DFT results

With r2SCAN meta-GGA, we obtain for v_{Si}[0] (next to 3 Ge, 5 Mo and 2 Si) in Mo₃GeSi₅ (Fmm2, orthorhombic) (27-atom simulation cell) a density of states within about 0.4 eV of the Fermi level of 0.383 states/eV per atom. Calculations on the (112̄0) facet of B₂NP (R3m, rhombohedral) (film 7.2 angstroms in thickness) with DFT (PBEsol) yield an ionization potential of 5.02 eV. With DFT (PBEsol), we obtain for the (100) facet of BaAl₄ (I4/mmm, tetragonal) (film 11.3 angstroms in thickness) a density of states within about 0.2 eV of the Fermi level of 0.435 states/eV per atom. With PET-MAD-S 1.6 (machine-learned potential), we obtain for a neutral Cu interstitial in SnPbGe2Se4 (Pm) (32-atom cell, from the pure elements) (remark: doubtful: it includes the strain energy of another functional's geometry) a defect formation energy of 0.48 eV. With DFT (PBE), we obtain for v_{Hg}[0] in HgIn (R3̄m, rhombohedral) (32-atom simulation cell) a density of states within about 0.4 eV of the Fermi level of 0.440 states/eV per atom. With DFT (PBEsol), we obtain for a 2D sheet of Sn₃S₄Se₂ (remark: doubtful) an ionization potential of 6.12 eV. Calculations on a neutral Sn vacancy (next to 1 S and 5 Se) in Zr2Sn2S3Se5 (P1) (24-atom cell, from the pure elements) with r2SCAN meta-GGA (remark: doubtful: it includes the strain energy of another functional's geometry) yield a defect formation energy of 3.96 eV. Calculations on the (001) facet of SnGe₂O₆ (C2/c, monoclinic) (film 10.6 angstroms in thickness) with LAK yield an electron affinity of 5.71 eV. Calculations on ZnCd₂Sn₃O₆ (Cm, monoclinic) with DFT-LDA yield a calculated band gap of 0.97 eV. Calculations on Sb_{Al}[0] in InAlNSb (P3m1, trigonal) (vs. pure elements, 36 atoms/cell) with DFT (PBEsol) (remark: doubtful) yield a defect formation energy of 2.05 eV. Calculations on alpha-LiAlO₂ with MACE-MPA-0 (machine-learned potential) yield a bulk modulus of 158 GPa. With DFT (PBE), we obtain for the (112̄0) facet of 1H-CaAlSi (film 6.3 angstroms in thickness) a surface energy of 1.00 J/m². Calculations on SnGe₉Si₂ (P3m1, trigonal) with WC yield a calculated gap between filled and empty levels of 0.000 eV. With SevenNet-0 (machine-learned potential), we obtain for the (100) facet of TiGeSb (P4/nmm, tetragonal) (film 9.2 angstroms in thickness) a surface energy of 0.96 J/m². With HSE03, we obtain for ZnBi₂O₆ (Pmn2₁, orthorhombic) a calculated band gap of 0.68 eV. Measurements on ZnBi2O6 (trirutile, P42/mnm) find a band gap of 1.53 eV. With PBE+D3, we obtain for a neutral P vacancy in zinc-blende InP (F-43m) (32-atom cell) a calculated widest gap near the Fermi level of 0.808 eV and a calculated gap between filled and empty levels of 0.000 eV. In the lab, undoped InP (F-43m) shows a band gap of 1.41 eV. Calculations on ordered In₀.₅Al₀.₅Te (P6̄m2, hexagonal) with r2SCAN+D3(BJ) yield a bulk modulus of 23 GPa. Calculations on ZrSnS₂Se₂ (Pm, monoclinic) with PBE+D3(BJ) yield a lattice constant a of 5.907 Å, a lattice constant b of 3.710 Å, a lattice constant c of 6.541 Å, a density of 5.008 g/cm³, a mean distance to the nearest neighbour of 2.590 Å and a β of the conventional cell of 92.14 °. With DFT (PBEsol), we obtain for the (112̄0) facet of ordered Cd₀.₅Hg₀.₅S (R3m, rhombohedral) (film 8.3 angstroms in thickness) a surface energy of 0.33 J/m². With DFT (PBEsol), we obtain for Si_{Sn}[0] in ordered Sn₀.₇₅Si₀.₂₅C (P4̄3m, cubic) (32-atom simulation cell) a mean outward shift of the defect site's first shell of neighbours of -0.213 Å and a largest shift of a host atom of 0.213 Å. With DFT (PBEsol), we obtain for the (111) surface of delta-TiH2 (Fm-3m) (17.9 Å film) a density of states within about 0.2 eV of the Fermi level of 0.671 states/eV per atom. Calculations on the (010) facet of NbWGeSi₃ (Amm2, orthorhombic) (film 6.9 angstroms in thickness) with MACE-MPA-0 (machine-learned potential) yield a surface energy of 1.63 J/m². With DFT-LDA, we obtain for a 2D sheet of In₁₀AlGaTe₁₂ (remark: doubtful) an electron affinity of 4.26 eV. Calculations on Pd_{Cu} in θ-Al₂Cu (1 in every 8 substituted) with SCAN (remark: doubtful: it includes the strain energy of another functional's geometry) yield a substitution energy of -1.30 eV.